Simulation summary

We ran GGA-PBEsol on tetragonal tungsten(VI) sulfide in P4/ncc, #130 and found that its relative energy E$_{rel}$ (reference: P6/mmm structure) is -271.8 meV atom⁻¹.